Calculated properties

vdW-DF predicts that a neutral W-on-Nb antisite in TaNb2WSe8 (Imm2) (24-atom cell) (remark: doubtful: the cell's symmetry or starting geometry may have kept it from a lower structure) has a density of states within about 0.4 eV of the Fermi level of 0.541 states/eV per atom. HSE06 predicts that palladium replacing platinum in Ta4Pt (I4/m, no. 87) (1 in 5) has a density of states within about 0.4 eV of the Fermi level of 0.595 states/eV per atom. rev-vdW-DF2 gives gold replacing platinum (next to 10 Pt and 2 Sc) in ScPt7 (Fm-3m, no. 225) (1 in 28) a density of states within about 0.4 eV of the Fermi level of 0.943 states/eV per atom. vdW-DF2 predicts that Heusler TmPd2Sn has a density of states within about 0.4 eV of the Fermi level of 1.576 states/eV per atom, a spin polarisation near the Fermi level of -70.26 % and a largest spin moment on one atom of 1.423 μB. r²SCAN gives Mo3SnS4Se4 (P3m1, no. 156) a density of states within about 0.4 eV of the Fermi level of 0.135 states/eV per atom. rMS-RPBEl gives yttrium replacing gold in A15 V3Au (Pm-3n, no. 223) (1 in 8) a density of states within about 0.4 eV of the Fermi level of 1.317 states/eV per atom. PBEsol predicts that Cl substituting for O (site 2 of 8) in MgNb3O8 (Cm) (4.17% Cl) (remark: doubtful: the cells may differ in a second way, such as a distortion that only some of them made, so their differences needn't come from the stated change) has a density of states within about 0.4 eV of the Fermi level of 0.198 states/eV per atom. r²SCAN gives MnCoNi2 (P4/mmm) a density of states within about 0.4 eV of the Fermi level of 0.615 states/eV per atom, a spin polarisation near the Fermi level of -44.82 % and a largest spin moment on one atom of 3.610 μB. r²SCAN predicts that Sc substituting for Ir in IrGe4 (P3121) (1 in 6) has a density of states within about 0.4 eV of the Fermi level of 0.292 states/eV per atom. r2SCAN+SOC gives neutral antisite gold on the germanium sublattice (site 2 of 3) in Ca2Ir3AuGe4 (P-4m2, no. 115) (30-atom cell) (remark: doubtful: the average over energy may be far from the value at the Fermi level itself, and can even change the other way) a density of states within about 0.4 eV of the Fermi level of 0.536 states/eV per atom. PBEsol predicts that a neutral Si vacancy (site 8 of 8) in Si2CGe (Pm) (32-atom cell) (remark: doubtful: it relaxed to a cell whose proportions differ from the given one's by over 8%) has a density of states within about 0.4 eV of the Fermi level of 0.173 states/eV per atom. r2SCAN-L predicts that bismuth replacing germanium in Ni9Ge2As (P4/mmm, no. 123) (1 in 8) (remark: doubtful: the average over energy may be far from the value at the Fermi level itself, and can even change the other way) has a density of states within about 0.4 eV of the Fermi level of 0.697 states/eV per atom. HSE06 predicts that PdAu2Ag5 (Pbam, no. 55) has a density of states within about 0.4 eV of the Fermi level of 0.240 states/eV per atom. PBEsol predicts that Ca3PdGa3Ge2 (P31m, no. 157) has a density of states within about 0.4 eV of the Fermi level of 0.328 states/eV per atom. r²SCAN predicts that silver replacing ruthenium in Ta2RuCo5 (Cmmm, no. 65) (1 in 4) has a density of states within about 0.4 eV of the Fermi level of 0.896 states/eV per atom. r²SCAN predicts that a neutral interstitial nitrogen atom in BaGe3 (I4/mmm, no. 139) (32-atom cell) (remark: doubtful) has a density of states within about 0.4 eV of the Fermi level of 0.326 states/eV per atom. MS-PBEl predicts that Nb2VAu (P4/mmm) has a density of states within about 0.4 eV of the Fermi level of 0.946 states/eV per atom. r2SCAN+rVV10 predicts that rhenium replacing niobium in L12 NbRu3 (1 in 8) has a density of states within about 0.4 eV of the Fermi level of 0.986 states/eV per atom. HSE06 gives a neutral interstitial hydrogen atom in La5Sb3Br (P63/mcm, no. 193) (36-atom cell) a density of states within about 0.4 eV of the Fermi level of 0.540 states/eV per atom. SG4 gives antimony replacing bismuth (site 2 of 2) in Sr3BiO6 (R-3, no. 148) (1 in 4) a density of states within about 0.4 eV of the Fermi level of 0.875 states/eV per atom. PBEsol gives a neutral Fe-on-Pt antisite (site 4 of 4) in Zr2FePt9 (P4/mmm) (24-atom cell) (remark: not the ground state) a density of states within about 0.4 eV of the Fermi level of 0.538 states/eV per atom, a spin polarisation near the Fermi level of -27.56 %, a net spin moment of the cell of 12.12 μB and a largest spin moment on one atom of 3.340 μB. PBEsol predicts that calcium replacing tungsten in WP2 (tungsten diphosphide) (Cmc21, no. 36) (1 in 12) has a density of states within about 0.4 eV of the Fermi level of 0.238 states/eV per atom. PBEsol gives tantalum replacing niobium in K2NbSnO6 (Fm-3m, no. 225) (1 in 4) a density of states within about 0.4 eV of the Fermi level of 0.494 states/eV per atom. r2SCAN+SOC gives barium replacing lanthanum (8-fold site) in La4CuO7 (C2/m, no. 12) (1 in 12) a density of states within about 0.4 eV of the Fermi level of 0.056 states/eV per atom. OFR2 gives Y6CSe5 (C2/m) a density of states within about 0.4 eV of the Fermi level of 0.415 states/eV per atom. HSE06 predicts that a neutral strontium vacancy defect in Sr2Au3AgGa4 (P-4m2, no. 115) (30-atom cell) has a density of states within about 0.4 eV of the Fermi level of 0.379 states/eV per atom. r²SCAN predicts that a neutral Ru vacancy (next to 4 Hf and 4 Sc) in Sc2HfRu3 (P-3m1) (36-atom cell) has a density of states within about 0.4 eV of the Fermi level of 0.593 states/eV per atom. vdW-DF2 gives Nb3B2 (P4/mbm) a density of states within about 0.4 eV of the Fermi level of 0.322 states/eV per atom. PBEsol predicts that a neutral Sn vacancy in Ag2CuSnSe4 (I-4) (32-atom cell) has a density of states within about 0.4 eV of the Fermi level of 0.633 states/eV per atom. HSE12 gives cadmium replacing copper in La8CoCu2 (C2/m, no. 12) (1 in 6) a density of states within about 0.4 eV of the Fermi level of 0.805 states/eV per atom. HSE06 gives Ti5Si3 (pentatitanium trisilicide) (P63/mcm, no. 193) a density of states within about 0.4 eV of the Fermi level of 0.396 states/eV per atom. PBEsol gives S substituting for O (site 1 of 2) in MoSn2O6 (P42/mnm) (1 in 24) (remark: doubtful: the moment doesn't fit the electron count, so bands are partly filled on this k-mesh) a density of states within about 0.4 eV of the Fermi level of 0.340 states/eV per atom, a spin polarisation near the Fermi level of 22.96 %, a net spin moment of the cell of 4.785 μB and a largest spin moment on one atom of 0.753 μB.